Computed values

At the vdW-DF-C09 level, La₂Hf₂O₅Se₂ in I4/mmm shows an electron band mass of 0.64 m₀. At the PBEsol level, In in I4/mmm shows a ⟨vF⟩ of 15.31 10⁵ m/s. According to optB86b-vdW, CaYGaSi in Amm2 has a theoretical electronic band gap of 0.00 eV. According to PET-OMat-S (machine-learned potential), ordered CaSe₀.₂₅Te₀.₇₅ in R3m has a minimum optical phonon frequency ω_min at the Γ point (imaginary modes negative) of 13.90 1/cm.